Calculated properties

Mg30CrSnO32 (space group P4/mmm); r²SCAN+U shifted to the HSE06 gap; E_onset (direct absorption, α = 1/μm): 3.47 eV; computed offset of the absorption onset above the band gap: 0.76 eV; E_onset (direct absorption, α = 10/μm): 3.65 eV; α at 589 nm (direct transitions only): 0.00 per μm; ideal solar cell efficiency η (thickness L = 0.5 μm, direct absorption): 1.5 %
Na2ZnSi2S6 (space group Cc); r²SCAN shifted to the HSE06 gap; E_onset (direct absorption, α = 1/μm): 4.54 eV; computed offset of the absorption onset above the band gap: 0.21 eV; E_onset (direct absorption, α = 10/μm): 4.90 eV; α at 589 nm (direct transitions only): 0.00 per μm; ideal solar cell efficiency η (thickness L = 0.5 μm, direct absorption): 0.0 %
BaCu2(PO4)2·H2O (space group P212121); r²SCAN shifted to the HSE06 gap; E_onset (direct absorption, α = 1/μm): 4.07 eV; computed offset of the absorption onset above the band gap: 0.07 eV; E_onset (direct absorption, α = 10/μm): 4.18 eV; α at 589 nm (direct transitions only): 0.00 per μm; ideal solar cell efficiency η (thickness L = 0.5 μm, direct absorption): 0.0 %
ThVO4Cl (space group C2/m); r²SCAN shifted to the HSE06 gap; E_onset (direct absorption, α = 1/μm): 4.47 eV; computed offset of the absorption onset above the band gap: 0.45 eV; E_onset (direct absorption, α = 10/μm): 4.71 eV; α at 589 nm (direct transitions only): 0.00 per μm; ideal solar cell efficiency η (thickness L = 0.5 μm, direct absorption): 0.0 %
C13H13F3N2O4S (space group P-1); r²SCAN+rVV10 shifted to the HSE06 gap; E_onset (direct absorption, α = 1/μm): 3.79 eV; computed offset of the absorption onset above the band gap: 0.07 eV; E_onset (direct absorption, α = 10/μm): 3.87 eV; α at 589 nm (direct transitions only): 0.00 per μm; ideal solar cell efficiency η (thickness L = 0.5 μm, direct absorption): 0.3 %
Ba3Fe2ZrO8 (space group P-3m1); r²SCAN+U shifted to the HSE06 gap; E_onset (direct absorption, α = 1/μm): 4.22 eV; computed offset of the absorption onset above the band gap: 0.12 eV; E_onset (direct absorption, α = 10/μm): 4.78 eV; α at 589 nm (direct transitions only): 0.00 per μm; ideal solar cell efficiency η (thickness L = 0.5 μm, direct absorption): 0.0 %
LuBr2Cl (space group C2/m); r²SCAN+rVV10 shifted to the HSE06 gap; E_onset (direct absorption, α = 1/μm): 5.59 eV; computed offset of the absorption onset above the band gap: 0.37 eV; E_onset (direct absorption, α = 10/μm): 5.84 eV; α at 589 nm (direct transitions only): 0.00 per μm; ideal solar cell efficiency η (thickness L = 0.5 μm, direct absorption): 0.0 %
Rb3Ce2ScSe6 (space group C2/m); r²SCAN+rVV10 shifted to the HSE06 gap; E_onset (direct absorption, α = 1/μm): 3.18 eV; computed offset of the absorption onset above the band gap: 0.39 eV; E_onset (direct absorption, α = 10/μm): 5.02 eV; α at 589 nm (direct transitions only): 0.00 per μm; ideal solar cell efficiency η (thickness L = 0.5 μm, direct absorption): 2.0 %
Y3MnO6 (space group Cmc21); r²SCAN+U shifted to the HSE06 gap; E_onset (direct absorption, α = 1/μm): 2.95 eV; computed offset of the absorption onset above the band gap: 0.06 eV; E_onset (direct absorption, α = 10/μm): 3.93 eV; α at 589 nm (direct transitions only): 0.00 per μm; ideal solar cell efficiency η (thickness L = 0.5 μm, direct absorption): 3.7 %
UCl3·6H2O (space group P2/c); r²SCAN+rVV10 shifted to the HSE06 gap; E_onset (direct absorption, α = 1/μm): 3.01 eV; computed offset of the absorption onset above the band gap: 0.20 eV; E_onset (direct absorption, α = 10/μm): 3.82 eV; α at 589 nm (direct transitions only): 0.00 per μm; ideal solar cell efficiency η (thickness L = 0.5 μm, direct absorption): 2.8 %
Gd2H2ICl3 (space group P3m1); r²SCAN+rVV10 shifted to the HSE06 gap; E_onset (direct absorption, α = 1/μm): 4.44 eV; computed offset of the absorption onset above the band gap: 0.38 eV; E_onset (direct absorption, α = 10/μm): 5.36 eV; α at 589 nm (direct transitions only): 0.00 per μm; ideal solar cell efficiency η (thickness L = 0.5 μm, direct absorption): 0.0 %
MgS2O6F2 (space group P-3); r²SCAN+rVV10 shifted to the HSE06 gap; E_onset (direct absorption, α = 1/μm): 9.15 eV; computed offset of the absorption onset above the band gap: 0.79 eV; E_onset (direct absorption, α = 10/μm): 10.25 eV; α at 589 nm (direct transitions only): 0.00 per μm; ideal solar cell efficiency η (thickness L = 0.5 μm, direct absorption): 0.0 %
KAg2RhF6 (space group R-3); r²SCAN shifted to the HSE06 gap; E_onset (direct absorption, α = 1/μm): 4.32 eV; computed offset of the absorption onset above the band gap: 0.53 eV; E_onset (direct absorption, α = 10/μm): 5.32 eV; α at 589 nm (direct transitions only): 0.00 per μm; ideal solar cell efficiency η (thickness L = 0.5 μm, direct absorption): 0.0 %
CoHC5O4 (space group C2/m); r²SCAN shifted to the HSE06 gap; E_onset (direct absorption, α = 1/μm): 2.97 eV; computed offset of the absorption onset above the band gap: 0.05 eV; E_onset (direct absorption, α = 10/μm): 3.51 eV; α at 589 nm (direct transitions only): 0.00 per μm; ideal solar cell efficiency η (thickness L = 0.5 μm, direct absorption): 4.8 %
TlUCl5 (space group C2/c); r²SCAN+U shifted to the HSE06 gap; E_onset (direct absorption, α = 1/μm): 4.24 eV; computed offset of the absorption onset above the band gap: 0.91 eV; E_onset (direct absorption, α = 10/μm): 4.61 eV; α at 589 nm (direct transitions only): 0.00 per μm; ideal solar cell efficiency η (thickness L = 0.5 μm, direct absorption): 0.1 %
Tb(NO3)3 (space group P21/c); r²SCAN+rVV10 shifted to the HSE06 gap (remark: 4f levels left out); E_onset (direct absorption, α = 1/μm): 5.54 eV; computed offset of the absorption onset above the band gap: 0.19 eV; E_onset (direct absorption, α = 10/μm): 5.93 eV; α at 589 nm (direct transitions only): 0.00 per μm; ideal solar cell efficiency η (thickness L = 0.5 μm, direct absorption): 0.0 %
RbHCl2 (space group R-3m); r²SCAN+rVV10 shifted to the HSE06 gap; E_onset (direct absorption, α = 1/μm): 6.63 eV; computed offset of the absorption onset above the band gap: 0.08 eV; E_onset (direct absorption, α = 10/μm): 7.90 eV; α at 589 nm (direct transitions only): 0.00 per μm; ideal solar cell efficiency η (thickness L = 0.5 μm, direct absorption): 0.0 %
LuFeTeO6 (space group P-31c); r²SCAN+U shifted to the HSE06 gap; E_onset (direct absorption, α = 1/μm): 3.94 eV; computed offset of the absorption onset above the band gap: 0.05 eV; E_onset (direct absorption, α = 10/μm): 4.52 eV; α at 589 nm (direct transitions only): 0.00 per μm; ideal solar cell efficiency η (thickness L = 0.5 μm, direct absorption): 0.1 %
Gd4Hf3O12 (space group P-1); r²SCAN shifted to the HSE06 gap; E_onset (direct absorption, α = 1/μm): 5.92 eV; computed offset of the absorption onset above the band gap: 0.11 eV; E_onset (direct absorption, α = 10/μm): 6.36 eV; α at 589 nm (direct transitions only): 0.00 per μm; ideal solar cell efficiency η (thickness L = 0.5 μm, direct absorption): 0.0 %
NaTlCa2Br6 (space group R3); r²SCAN+rVV10 shifted to the HSE06 gap; E_onset (direct absorption, α = 1/μm): 4.85 eV; computed offset of the absorption onset above the band gap: 0.05 eV; E_onset (direct absorption, α = 10/μm): 5.38 eV; α at 589 nm (direct transitions only): 0.00 per μm; ideal solar cell efficiency η (thickness L = 0.5 μm, direct absorption): 0.0 %
Ba2CaBi2CuF14 (space group C2/c); r²SCAN shifted to the HSE06 gap; E_onset (direct absorption, α = 1/μm): 6.99 eV; computed offset of the absorption onset above the band gap: 2.38 eV; E_onset (direct absorption, α = 10/μm): 8.47 eV; α at 589 nm (direct transitions only): 0.00 per μm; ideal solar cell efficiency η (thickness L = 0.5 μm, direct absorption): 0.0 %
C12H15N3O7S (space group P21); r²SCAN+rVV10 shifted to the HSE06 gap; E_onset (direct absorption, α = 1/μm): 3.49 eV; computed offset of the absorption onset above the band gap: 0.01 eV; E_onset (direct absorption, α = 10/μm): 3.55 eV; α at 589 nm (direct transitions only): 0.00 per μm; ideal solar cell efficiency η (thickness L = 0.5 μm, direct absorption): 1.0 %
CaWF5 (space group C2/c); r²SCAN+U shifted to the HSE06 gap; E_onset (direct absorption, α = 1/μm): 4.68 eV; computed offset of the absorption onset above the band gap: 1.42 eV; E_onset (direct absorption, α = 10/μm): 6.58 eV; α at 589 nm (direct transitions only): 0.00 per μm; ideal solar cell efficiency η (thickness L = 0.5 μm, direct absorption): 0.0 %
KNa(BH4)2 (space group R-3m); r²SCAN shifted to the HSE06 gap; E_onset (direct absorption, α = 1/μm): 7.90 eV; computed offset of the absorption onset above the band gap: 0.22 eV; E_onset (direct absorption, α = 10/μm): 8.04 eV; α at 589 nm (direct transitions only): 0.00 per μm; ideal solar cell efficiency η (thickness L = 0.5 μm, direct absorption): 0.0 %
FrY2F7 (space group Cmmm); r²SCAN shifted to the HSE06 gap with spin–orbit coupling; E_onset (direct absorption, α = 1/μm): 8.63 eV; computed offset of the absorption onset above the band gap: 0.35 eV; E_onset (direct absorption, α = 10/μm): 9.93 eV; α at 589 nm (direct transitions only): 0.00 per μm; ideal solar cell efficiency η (thickness L = 0.5 μm, direct absorption): 0.0 %
Rb3La2BiSe6 (space group C2/m); r²SCAN+rVV10 shifted to the HSE06 gap; E_onset (direct absorption, α = 1/μm): 3.50 eV; computed offset of the absorption onset above the band gap: 0.21 eV; E_onset (direct absorption, α = 10/μm): 3.56 eV; α at 589 nm (direct transitions only): 0.00 per μm; ideal solar cell efficiency η (thickness L = 0.5 μm, direct absorption): 1.2 %
KCoB4O6F3 (space group P21/c); r²SCAN+U shifted to the HSE06 gap; E_onset (direct absorption, α = 1/μm): 5.10 eV; computed offset of the absorption onset above the band gap: 0.01 eV; E_onset (direct absorption, α = 10/μm): 8.35 eV; α at 589 nm (direct transitions only): 0.00 per μm; ideal solar cell efficiency η (thickness L = 0.5 μm, direct absorption): 0.0 %
Fr2NbSCl5 (space group I4mm); r²SCAN+rVV10 shifted to the HSE06 gap; E_onset (direct absorption, α = 1/μm): 3.60 eV; computed offset of the absorption onset above the band gap: 0.55 eV; E_onset (direct absorption, α = 10/μm): 3.77 eV; α at 589 nm (direct transitions only): 0.00 per μm; ideal solar cell efficiency η (thickness L = 0.5 μm, direct absorption): 1.3 %
BiAlO3 (space group P21/c); r²SCAN shifted to the HSE06 gap; E_onset (direct absorption, α = 1/μm): 4.55 eV; computed offset of the absorption onset above the band gap: 0.40 eV; E_onset (direct absorption, α = 10/μm): 4.81 eV; α at 589 nm (direct transitions only): 0.00 per μm; ideal solar cell efficiency η (thickness L = 0.5 μm, direct absorption): 0.0 %
C8H9ClN4O (space group P-1); r²SCAN+rVV10 shifted to the HSE06 gap; E_onset (direct absorption, α = 1/μm): 4.42 eV; computed offset of the absorption onset above the band gap: 0.08 eV; E_onset (direct absorption, α = 10/μm): 4.58 eV; α at 589 nm (direct transitions only): 0.00 per μm; ideal solar cell efficiency η (thickness L = 0.5 μm, direct absorption): 0.0 %
CdGaBr5 (space group C2/c); r²SCAN+rVV10 shifted to the HSE06 gap; E_onset (direct absorption, α = 1/μm): 3.26 eV; computed offset of the absorption onset above the band gap: 0.31 eV; E_onset (direct absorption, α = 10/μm): 4.28 eV; α at 589 nm (direct transitions only): 0.00 per μm; ideal solar cell efficiency η (thickness L = 0.5 μm, direct absorption): 2.3 %
Bi2(SO4)3 (space group C2/c); r²SCAN shifted to the HSE06 gap; E_onset (direct absorption, α = 1/μm): 5.78 eV; computed offset of the absorption onset above the band gap: 0.17 eV; E_onset (direct absorption, α = 10/μm): 5.93 eV; α at 589 nm (direct transitions only): 0.00 per μm; ideal solar cell efficiency η (thickness L = 0.5 μm, direct absorption): 0.0 %